Simulation summary

Calculations on Au3Se5 [P1, no. 1] with r2SCAN+rVV10 yield a density of electronic states at εF of 0.070 per eV per atom. Calculations on Sc8SiSe4S3 [R-3m, no. 166] with DFT-r2SCAN yield a density of electronic states at εF of 0.45 per eV per atom. Calculations on PtCu2Au [P4/mmm, no. 123] with DFT-r2SCAN yield a density of electronic states at εF of 0.32 per eV per atom. With DFT-r2SCAN, we obtain for Ni5CuGe2 [Pbam, no. 55] a density of electronic states at εF of 0.42 per eV per atom. With DFT-r2SCAN, we obtain for PdPtAl [P6_3/mmc, no. 194] a density of electronic states at εF of 0.22 per eV per atom. Calculations on Ta2VTe6 [C2/m, no. 12] with r2SCAN+rVV10 yield a density of electronic states at εF of 0.21 per eV per atom. Calculations on Y2IrB10 [Pbam, no. 55] with DFT-r2SCAN yield a density of electronic states at εF of 0.15 per eV per atom. With r2SCAN+rVV10, we obtain for HgIn4Te3 [P2/c, no. 13] a density of electronic states at εF of 0.31 per eV per atom. Calculations on Ni2Co3O8 [P-1, no. 2] with r2SCAN+U yield a density of electronic states at εF of 0.074 per eV per atom. Calculations on Sc3Pt2Zn9 [Immm, no. 71] with DFT-r2SCAN yield a density of electronic states at εF of 0.43 per eV per atom. Calculations on CaNi5Ga7 [Imm2, no. 44] with DFT-r2SCAN yield a density of electronic states at εF of 0.49 per eV per atom. Calculations on HfTi4N6 [Cmcm] with DFT-r2SCAN yield a density of electronic states at εF of 0.33 per eV per atom. With DFT-r2SCAN, we obtain for La3Ni3Ru [C2/m] a density of electronic states at εF of 0.76 per eV per atom. With DFT-r2SCAN, we obtain for Mg3Cu8Zn [R3m] a density of electronic states at εF of 0.38 per eV per atom. With DFT-r2SCAN, we obtain for Ag2Al [Cm, no. 8] a density of electronic states at εF of 0.25 per eV per atom. With DFT-r2SCAN, we obtain for Ti2V2C3 [C2/m, no. 12] a density of electronic states at εF of 0.36 per eV per atom. Calculations on Ca2Sn3 [P4/mbm, no. 127] with DFT-r2SCAN yield a density of electronic states at εF of 0.42 per eV per atom. Calculations on Mg4HfPt5 [P4/mmm, no. 123] with DFT-r2SCAN yield a density of electronic states at εF of 0.39 per eV per atom. With DFT-r2SCAN, we obtain for Pd2Ag13 [P-1, no. 2] a density of electronic states at εF of 0.26 per eV per atom. Calculations on Sr3YSn12 [P4/mmm, no. 123] with DFT-r2SCAN yield a density of electronic states at εF of 0.40 per eV per atom. Calculations on ZrTi5Ga3 [P6_3/mcm, no. 193] with DFT-r2SCAN yield a density of electronic states at εF of 0.77 per eV per atom. With DFT-r2SCAN, we obtain for PrNi2As2 [P4/nmm, no. 129] a density of electronic states at εF of 0.35 per eV per atom. Calculations on Co3RhAs4 [Pm] with DFT-r2SCAN yield a density of electronic states at εF of 0.30 per eV per atom. With DFT-r2SCAN, we obtain for LuRuGa2 [P2_1/m, no. 11] a density of electronic states at εF of 0.43 per eV per atom.